First-principles data

compound	space group	theory	magnetisation [T]	spin polarisation at Fermi level [%]
RhPd₂Pt	P4/mmm	DFT (r2SCAN)	0.48	-38